Compound; System; Theory; Remark; W 4f7/2 XPS peak position on a Fermi-referenced binding-energy scale calibrated with one measured line [eV]; W 4f7/2 chemical shift referenced to the substrate's own W 4f7/2 line [eV]
bare W(110) slab; "surface W atom (bonded to 10 W, and to Al of the adsorbate; level with the adsorbate-free surface's top heavy atom; one of 2 alike) beside reacted AlCl3 (split into AlCl (on W) and 2 × Cl (on W)), adsorption density 0.88 nm⁻²"; PBEsol ΔSCF on r2SCAN+rVV10 geometries; "its lab check passed, but had no case like this; other products may be lower"; 30.97; -0.42